{"formula": "rock-salt MgSe", "sg": "Fm-3m", "xc": "phonons at Γ and the response to a field (r²SCAN)", "static dielectric constant εs (AMSET input)": 17.1, "effective POP energy [meV]": 39}
{"formula": "RuSe2", "sg": "Pa-3", "xc": "phonons at Γ and the response to a field (r²SCAN)", "static dielectric constant εs (AMSET input)": 20.8, "effective POP energy [meV]": 35}